| formula | space group | system | lab value | functional | remark | result |
|---|---|---|---|---|---|---|
| Au2CdGeTe4 | Pmm2 | - | - | PBEsol | - | volume 31 Å³ per atom |
| La2NiCuSi4 | Amm2 | +1.2% isotropic strain within the (001) plane | - | r2SCAN | - | longest distance from Cu to its first shell of neighbours 2.479 Å; strain normal to the (001) plane -0.946 % |
| PdAuCu3 | C2/c | - | - | EAM (force field) | - | shear modulus (Hill average) 28.97 GPa; Young's modulus (Hill average) 80.73 GPa; Poisson's ratio (Hill average) 0.393; longitudinal speed of sound in a polycrystal 3.693 km/s; transverse speed of sound in a polycrystal 1.548 km/s; elastic Debye temperature 218.5 K |
| VSnS2Se2 | P-3m1 | - | - | rev-vdW-DF2 | - | formation energy -0.6 eV per atom |
| LiLa2FeO6 | R-3 | uniaxial strain ∥ [0001]: +0.75% | - | SevenNet-0 (machine-learned potential) | not the ground state | energy relative to the unstrained cell 0.223 meV/atom; uniaxial stress, positive in tension 0.796 GPa |
| ScWN3 | R3c | - | - | PET-OMat-S (machine-learned potential) | doubtful: the cell is unstable against strain in DFT | elastic constant C44 34.38 GPa; Poisson's ratio (Hill average) 0.373; longitudinal speed of sound in a polycrystal 5.851 km/s; transverse speed of sound in a polycrystal 2.632 km/s; elastic Debye temperature 389.3 K |
| SnSiO4 | R3m | - | - | mBJ | doubtful | hole mass (harmonic mean over directions) 4.292 m_e |
| LaO2 | C2/m | - | - | r2SCAN | - | theoretical band gap 3.9 eV |
| Nb3SnGe5 | C2 | - | - | r2SCAN | - | density of states within about 0.2 eV of the Fermi level 0.400 states/eV per atom |
| Ba3SrNi4O8 | Imm2 | uniaxial strain ∥ [001]: -1% | - | PBEsol | - | energy relative to the unstrained cell 0.709 meV/atom; uniaxial stress, positive in tension -1.356 GPa |
| Cd2Ga3AlIn2 | C2/m | - | - | PBEsol | - | lowest optical phonon at the zone centre (negative if imaginary) 21.68 cm⁻¹ |
| Hf4MoSi3 | I4/mcm | - | - | SevenNet-l3i5 (machine-learned potential) | - | volume 17 Å³ per atom |
| Al2Te3 | I41md | - | Al2Te3 (phase not stated): formation enthalpy -78 kcal/mol (298 K, combustion microbomb calorimetry) | PBEsol | - | formation energy -0.4 eV per atom |
| Heusler NbCo2Al | - | - | - | PET-OMat-S (machine-learned potential) | - | volume 13 Å³ per atom |
| Ta2MnCuPt12 | I4/mmm | +0.5% isotropic strain within the (001) plane | - | PET-OMat-S (machine-learned potential) | - | volume 16 Å³ per atom |
| TaWNiAl | F-43m | - | - | r²SCAN+rVV10 | - | formation energy 0.0 eV per atom |